DFT results

- amorphous Al2O3 with 7.2×10¹⁴ OH/cm², reaction EtI → I* + C2H5* (EtI = iodoethane), 10 Pa gas pressure, 1.11 nm² cell: transition-state theory on HSE06-D3(BJ)//r2SCAN+rVV10 (remark: r2SCAN+rVV10 missed its lab check on sticking probabilities; one patch of a glass that a learned potential made; other bonds change too; the product can fall back, so it assumes a further step that takes 1 s; the slab has a lower form; with estimated vibrations) log10 of net reaction events per site per second at 150 °C, disregarding competing reactions -9.0, log10 of net reaction events per site per second at 250 °C, disregarding competing reactions -8.7, log10 of net reaction events per site per second at 350 °C, disregarding competing reactions -9.5, log10 of net reaction events per site per second at 450 °C, disregarding competing reactions -10.1
- clean Ru(0001), reaction [C4H7O]* + Ru(tmm)(CO)3 → [C4H7O]Ru(tmm)(CO)2* + CO (Ru(tmm)(CO)3 = tricarbonyl(trimethylenemethane)ruthenium) at a full inhibitor layer of butanal (bound by butanal → C4H7O* + ½ H2; 3.8 per nm²), less one molecule per cell,, 10 Pa gas pressure, 1.57 nm² cell: transition-state theory on optB88-vdW//r2SCAN+rVV10 (remark: not checked against measurements; from a constrained structure, not a true saddle; the separated products may be too high; with estimated vibrations) log10 of net reaction events per site per second at 150 °C, disregarding competing reactions 0.2, log10 of net reaction events per site per second at 250 °C, disregarding competing reactions 0.1, log10 of net reaction events per site per second at 350 °C, disregarding competing reactions 0.1
- methylated amorphous SiO2 (a model of SiOCH), with 2.8 Si-CH3 and 1.4 OH per nm², reaction O-[C3H9Si]* + CoCp2 → O-Co(C5H5)* + [C3H9Si]C5H5 (CoCp2 = bis(cyclopentadienyl)cobalt) at a full inhibitor layer of (dimethylamino)trimethylsilane (bound by SiMe3(NMe2) + H* → SiC3H9* + C2H7N; 0.7 per nm²), 1.45 nm² cell, gas at 10 Pa: transition-state theory on r2SCAN+rVV10 (remark: not checked against measurements; a higher saddle may lie on the way; from a constrained structure, not a true saddle; its electronic state is in doubt; one patch of a glass that a learned potential made; the slab may have a lower form; with estimated vibrations) log10 of net reaction events per site per second at 150 °C, disregarding competing reactions -28.0, log10 of net reaction events per site per second at 250 °C, disregarding competing reactions -22.7, log10 of net reaction events per site per second at 350 °C, disregarding competing reactions -19.1
- clean W(110), reaction Ru(EtCp)2 → Ru(EtCp)* + EtCp* (Ru(EtCp)2 = bis(ethylcyclopentadienyl)ruthenium) at a full inhibitor layer of butanethiol (bound by BuSH → C4H9* + S* + ½ H2; 2.7 per nm²), 10 Pa gas pressure, 1.48 nm² cell: transition-state theory on r2SCAN+rVV10 (remark: not checked against measurements; a structure isn't fully relaxed; from a constrained structure, not a true saddle; the final products' energy is unknown; the inhibitors move aside, over an unknown barrier; with estimated vibrations) log10 of net reaction events per site per second at 150 °C, disregarding competing reactions -41.4, log10 of net reaction events per site per second at 250 °C, disregarding competing reactions -33.8, log10 of net reaction events per site per second at 350 °C, disregarding competing reactions -28.6
- clean TiN(100), reaction Ru(PhEt)(Et-chd) → Ru(PhEt)* + Et-chd* (Ru(PhEt)(Et-chd) = (1-ethyl-1,4-cyclohexadiene)(ethylbenzene)ruthenium) at a full inhibitor layer of bis(dimethylamino)dimethylsilane (bound by SiMe2(NMe2)2 → SiC4H12N* + C2H6N*; 1.1 per nm²), less one molecule per cell,, 10 Pa gas pressure, 1.78 nm² cell: transition-state theory on r2SCAN+rVV10 (remark: not checked against measurements; a by-product's leaving isn't counted; from a constrained structure, not a true saddle; its electronic state is in doubt; with estimated vibrations) log10 of net reaction events per site per second at 150 °C, disregarding competing reactions 3.0, log10 of net reaction events per site per second at 250 °C, disregarding competing reactions 2.7, log10 of net reaction events per site per second at 350 °C, disregarding competing reactions 2.0
- amorphous Si3N4 with 4.3 NH2 and 4.3 NH per nm², reaction N-H* + HfI4 → N-HfI3* + HI at a full inhibitor layer of acetic acid (bound by AcOH + NH2* → C2H3O2* + NH3; 4.3 per nm²), less one molecule per cell,, 1.16 nm² cell, gas at 10 Pa: transition-state theory on HSE06-D3(BJ)//r2SCAN+rVV10 (remark: not checked against measurements; its edge-sharing tetrahedra may be unusually reactive; one patch of a glass that a learned potential made; the slab has a lower form; with estimated vibrations) log10 of net reaction events per site per second at 150 °C, disregarding competing reactions -7.7, log10 of net reaction events per site per second at 250 °C, disregarding competing reactions -3.7, log10 of net reaction events per site per second at 350 °C, disregarding competing reactions -1.0